Computed values

## CuNi5O8 [F-43m]
DFT (PBEsol) results
atomic volume: 9.3 A^3/atom

## Sn2S2SeTe [#1]
rVV10 results
unit-cell parameter a: 3.887 Å
lattice parameter b: 6.792 Å
c-axis lattice parameter: 12.80 Å

## C54 titanium disilicide, neutral v_Si, 36-atom cell, Si-rich
r2SCAN meta-GGA results
remark: doubtful: it includes the strain energy of another functional's geometry
E_form: 2.38 eV

## Co2ZrSi2 [#139], Fe_Co, 25% Fe
revPBE results
DOS within ~0.4 eV of EF: 0.595 states/eV per atom

## chalcopyrite zinc tin arsenide, (110) surface, 8.3 Å film
HSE06 hybrid DFT results
electron affinity χ: 4.17 eV

## NaMgBO3 [#15]
SCAN results
theoretical largest energy gap near the Fermi level: 4.557 eV
theoretical E_LUMO − E_HOMO: 4.557 eV

## Hf2CH [#166], (11-20) surface, 9.8 Å film
DFT (PBE) results
remark: doubtful: it includes the strain energy of another functional's geometry
E_surf: 2.73 J m⁻²

## Ti2N2ClBr [#25], sheet, 2 layers
PBE+D3(BJ) results
remark: doubtful: the gap is so narrow that the bands may be inverted
average electron effective mass: 0.22 m₀